[r2SCAN+U+rVV10 shifted to the HSE06 gap] α-MoCl3 [C2/m]: energy at which direct absorption first reaches 1 per micrometre = 3.74 eV, calculated absorption onset relative to the band gap = 0.17 eV, energy at which direct absorption first reaches 10 per micrometre = 3.86 eV, direct absorption coefficient at 589 nm = 0.00 per μm, ideal PCE at 0.5 μm absorber thickness (direct transitions only) = 0.5 %
[r2SCAN shifted to the HSE06 gap] CaEuAl3O7 [P21]: energy at which direct absorption first reaches 1 per micrometre = 3.24 eV, calculated absorption onset relative to the band gap = 0.02 eV, energy at which direct absorption first reaches 10 per micrometre = 3.33 eV, direct absorption coefficient at 589 nm = 0.00 per μm, ideal PCE at 0.5 μm absorber thickness (direct transitions only) = 2.6 %
[r2SCAN+U shifted to the HSE06 gap] monoclinic ZnMnTa2O8 [#5]: energy at which direct absorption first reaches 1 per micrometre = 3.20 eV, calculated absorption onset relative to the band gap = 0.10 eV, energy at which direct absorption first reaches 10 per micrometre = 3.64 eV, direct absorption coefficient at 589 nm = 0.00 per μm, ideal PCE at 0.5 μm absorber thickness (direct transitions only) = 2.8 %
[r2SCAN+U shifted to the HSE06 gap] hexagonal Ca2V3O8 [#173]: energy at which direct absorption first reaches 1 per micrometre = 3.16 eV, calculated absorption onset relative to the band gap = 0.11 eV, energy at which direct absorption first reaches 10 per micrometre = 4.54 eV, direct absorption coefficient at 589 nm = 0.00 per μm, ideal PCE at 0.5 μm absorber thickness (direct transitions only) = 2.9 %
[r2SCAN shifted to the HSE06 gap] monoclinic BiGaO3 [#14]: energy at which direct absorption first reaches 1 per micrometre = 4.40 eV, calculated absorption onset relative to the band gap = 0.10 eV, energy at which direct absorption first reaches 10 per micrometre = 4.60 eV, direct absorption coefficient at 589 nm = 0.00 per μm, ideal PCE at 0.5 μm absorber thickness (direct transitions only) = 0.0 %
[r2SCAN shifted to the HSE06 gap] trigonal Rb3SmV2O8 [#164] (remark: 4f levels left out): energy at which direct absorption first reaches 1 per micrometre = 5.08 eV, calculated absorption onset relative to the band gap = 0.11 eV, energy at which direct absorption first reaches 10 per micrometre = 5.37 eV, direct absorption coefficient at 589 nm = 0.00 per μm, ideal PCE at 0.5 μm absorber thickness (direct transitions only) = 0.0 %
[r2SCAN+rVV10 shifted to the HSE06 gap] monoclinic C12H16N6O2 [#15]: energy at which direct absorption first reaches 1 per micrometre = 3.96 eV, calculated absorption onset relative to the band gap = 0.03 eV, energy at which direct absorption first reaches 10 per micrometre = 4.04 eV, direct absorption coefficient at 589 nm = 0.00 per μm, ideal PCE at 0.5 μm absorber thickness (direct transitions only) = 0.0 %
[r2SCAN shifted to the HSE06 gap] rhombohedral Ca3Sc2(SeO3)6 [#167]: energy at which direct absorption first reaches 1 per micrometre = 5.48 eV, calculated absorption onset relative to the band gap = 0.10 eV, energy at which direct absorption first reaches 10 per micrometre = 5.64 eV, direct absorption coefficient at 589 nm = 0.00 per μm, ideal PCE at 0.5 μm absorber thickness (direct transitions only) = 0.0 %
[r2SCAN shifted to the HSE06 gap] rhombohedral Bi6NpO12 [#148]: energy at which direct absorption first reaches 1 per micrometre = 3.60 eV, calculated absorption onset relative to the band gap = 0.43 eV, energy at which direct absorption first reaches 10 per micrometre = 3.92 eV, direct absorption coefficient at 589 nm = 0.00 per μm, ideal PCE at 0.5 μm absorber thickness (direct transitions only) = 1.0 %
[r2SCAN shifted to the HSE06 gap + spin-orbit coupling] orthorhombic Bi2GaTaO7 [#74]: energy at which direct absorption first reaches 1 per micrometre = 3.16 eV, calculated absorption onset relative to the band gap = 0.42 eV, energy at which direct absorption first reaches 10 per micrometre = 3.68 eV, direct absorption coefficient at 589 nm = 0.00 per μm, ideal PCE at 0.5 μm absorber thickness (direct transitions only) = 3.1 %
[r2SCAN+rVV10 shifted to the HSE06 gap] Rb2MgSnS4 [I-4]: energy at which direct absorption first reaches 1 per micrometre = 3.65 eV, calculated absorption onset relative to the band gap = 0.07 eV, energy at which direct absorption first reaches 10 per micrometre = 4.12 eV, direct absorption coefficient at 589 nm = 0.00 per μm, ideal PCE at 0.5 μm absorber thickness (direct transitions only) = 0.7 %
[r2SCAN shifted to the HSE06 gap] trigonal BaSrH3Br [#156]: energy at which direct absorption first reaches 1 per micrometre = 3.49 eV, calculated absorption onset relative to the band gap = 0.46 eV, energy at which direct absorption first reaches 10 per micrometre = 3.72 eV, direct absorption coefficient at 589 nm = 0.00 per μm, ideal PCE at 0.5 μm absorber thickness (direct transitions only) = 1.5 %
[r2SCAN shifted to the HSE06 gap] rhombohedral Sr7CaPt2O12 [#155]: energy at which direct absorption first reaches 1 per micrometre = 4.23 eV, calculated absorption onset relative to the band gap = 0.19 eV, energy at which direct absorption first reaches 10 per micrometre = 4.52 eV, direct absorption coefficient at 589 nm = 0.00 per μm, ideal PCE at 0.5 μm absorber thickness (direct transitions only) = 0.0 %
[r2SCAN+rVV10 shifted to the HSE06 gap] rhombohedral C9H21ClF3N3Si [#161]: energy at which direct absorption first reaches 1 per micrometre = 6.73 eV, calculated absorption onset relative to the band gap = 0.04 eV, energy at which direct absorption first reaches 10 per micrometre = 6.87 eV, direct absorption coefficient at 589 nm = 0.00 per μm, ideal PCE at 0.5 μm absorber thickness (direct transitions only) = 0.0 %
[r2SCAN+rVV10 shifted to the HSE06 gap] FrRbO2 [C2/c]: energy at which direct absorption first reaches 1 per micrometre = 3.34 eV, calculated absorption onset relative to the band gap = 0.32 eV, energy at which direct absorption first reaches 10 per micrometre = 4.16 eV, direct absorption coefficient at 589 nm = 0.00 per μm, ideal PCE at 0.5 μm absorber thickness (direct transitions only) = 2.2 %
[r2SCAN+U shifted to the HSE06 gap] cordylite-(Ce) NaBaCe2(CO3)4F: energy at which direct absorption first reaches 1 per micrometre = 6.43 eV, calculated absorption onset relative to the band gap = 1.89 eV, energy at which direct absorption first reaches 10 per micrometre = 7.87 eV, direct absorption coefficient at 589 nm = 0.00 per μm, ideal PCE at 0.5 μm absorber thickness (direct transitions only) = 0.0 %
[r2SCAN+U shifted to the HSE06 gap] tetragonal Cs2V4O9 [#122]: energy at which direct absorption first reaches 1 per micrometre = 3.79 eV, calculated absorption onset relative to the band gap = 0.00 eV, energy at which direct absorption first reaches 10 per micrometre = 4.31 eV, direct absorption coefficient at 589 nm = 0.00 per μm, ideal PCE at 0.5 μm absorber thickness (direct transitions only) = 0.2 %
[r2SCAN shifted to the HSE06 gap] beta-silyl rubidium: energy at which direct absorption first reaches 1 per micrometre = 3.08 eV, calculated absorption onset relative to the band gap = 0.26 eV, energy at which direct absorption first reaches 10 per micrometre = 3.15 eV, direct absorption coefficient at 589 nm = 0.00 per μm, ideal PCE at 0.5 μm absorber thickness (direct transitions only) = 3.3 %
[r2SCAN shifted to the HSE06 gap] monoclinic K5PaO5 [#12]: energy at which direct absorption first reaches 1 per micrometre = 4.19 eV, calculated absorption onset relative to the band gap = 0.62 eV, energy at which direct absorption first reaches 10 per micrometre = 5.35 eV, direct absorption coefficient at 589 nm = 0.00 per μm, ideal PCE at 0.5 μm absorber thickness (direct transitions only) = 0.1 %
[r2SCAN+rVV10 shifted to the HSE06 gap] orthorhombic ZnRu(NH3)4(NO)(OH)Cl4 [#36]: energy at which direct absorption first reaches 1 per micrometre = 4.37 eV, calculated absorption onset relative to the band gap = 0.01 eV, energy at which direct absorption first reaches 10 per micrometre = 4.78 eV, direct absorption coefficient at 589 nm = 0.00 per μm, ideal PCE at 0.5 μm absorber thickness (direct transitions only) = 0.0 %
[r2SCAN shifted to the HSE06 gap] monoclinic lithium caesium sulphate: energy at which direct absorption first reaches 1 per micrometre = 8.36 eV, calculated absorption onset relative to the band gap = 1.10 eV, energy at which direct absorption first reaches 10 per micrometre = 8.69 eV, direct absorption coefficient at 589 nm = 0.00 per μm, ideal PCE at 0.5 μm absorber thickness (direct transitions only) = 0.0 %
[r2SCAN+rVV10 shifted to the HSE06 gap] orthorhombic tin dibromide [#62]: energy at which direct absorption first reaches 1 per micrometre = 3.18 eV, calculated absorption onset relative to the band gap = 0.04 eV, energy at which direct absorption first reaches 10 per micrometre = 3.73 eV, direct absorption coefficient at 589 nm = 0.00 per μm, ideal PCE at 0.5 μm absorber thickness (direct transitions only) = 2.7 %
[r2SCAN+rVV10 shifted to the HSE06 gap] BaCa2MgSe4 [Cmcm]: energy at which direct absorption first reaches 1 per micrometre = 3.36 eV, calculated absorption onset relative to the band gap = 0.62 eV, energy at which direct absorption first reaches 10 per micrometre = 4.31 eV, direct absorption coefficient at 589 nm = 0.00 per μm, ideal PCE at 0.5 μm absorber thickness (direct transitions only) = 2.4 %
[r2SCAN+U+rVV10 shifted to the HSE06 gap] triclinic CrSn2F6 [#2]: energy at which direct absorption first reaches 1 per micrometre = 4.09 eV, calculated absorption onset relative to the band gap = 0.00 eV, energy at which direct absorption first reaches 10 per micrometre = 4.49 eV, direct absorption coefficient at 589 nm = 0.00 per μm, ideal PCE at 0.5 μm absorber thickness (direct transitions only) = 0.0 %